Calculated properties

At the HSE06 hybrid DFT level, Co_Ti substitutional defect at the C54 TiSi2(010)/Si(001) interface (1.35×10¹⁴ per cm²) (remark: another sort of site lies lower; the contact is strongly strained; an idealized interface; the same calculation in r2SCAN failed its lab check) shows a segregation energy (from the interior of C54-TiSi2) of -1.38 eV.